Rb2AuH5 (space group I4mm), +3.6% biaxial strain in the (001) plane by GW (G0W0@r2SCAN) -> calculated smallest direct gap 3.794 eV
t-HfO2, +1.5% uniaxial strain along [001] by HLE17 -> calculated smallest direct gap 4.999 eV [experimental value: unstrained HfO2 (phase not stated): smallest direct gap 5.9 eV]